{"formula": "monoclinic C12H11ClFeO", "sg": "P2_1", "xc": "r2SCAN+rVV10", "V_zz at the Fe nucleus [×10²¹ V/m²]": 10.6, "EFG asymmetry parameter η at the Fe site": 0.26, "V_zz at the O nucleus [×10²¹ V/m²]": -17.4, "EFG asymmetry parameter η at the O site": 0.16, "unsigned quadrupole coupling constant (QCC) of O [MHz]": 10.8, "O NQR frequency ν_NQR (highest line) [MHz]": 3.21}
{"formula": "tetragonal HfRuIn5", "sg": "P4/mmm", "xc": "r2SCAN", "Fermi-level density of states g(E_F) in the presence of SOC [per eV per atom]": 0.42}
{"formula": "hexagonal Ca2YGa6", "sg": "P6/mmm", "xc": "r2SCAN", "reflectivity (450 nm) [%]": 36, "reflectivity (550 nm) [%]": 45, "reflectivity (633 nm) [%]": 49, "reflectivity (650 nm) [%]": 49}
{"formula": "monoclinic K2Pb3Br8", "sg": "C2/m", "xc": "r2SCAN+rVV10", "CBM effective mass [mₑ]": 0.55}
{"formula": "bixbyite-type Yb2S3", "xc": "r2SCAN+rVV10", "average partial charge on ytterbium by Bader partitioning [e]": 1.87, "average partial charge on sulfur by Bader partitioning [e]": -1.25}
{"formula": "tetragonal CsKCaI4", "sg": "I4mm", "xc": "r2SCAN+rVV10 shifted to the HSE06 gap", "RI (long-wavelength limit)": 1.77, "high-frequency dielectric constant": 3.14, "index of refraction at 589 nm": 1.82, "Δn (long-wavelength limit)": 0.007, "Δn(589 nm)": 0.007, "Abbe value": 25}
{"formula": "orthorhombic YInGe", "sg": "Cmcm", "xc": "r2SCAN", "DOS(E_F) [per eV per atom]": 0.31}
{"formula": "La4Pt3Ag", "sg": "Pmm2", "xc": "r2SCAN", "V_zz at the Ag nucleus [×10²¹ V/m²]": 8.20, "EFG asymmetry parameter η at the Ag site": 0.29}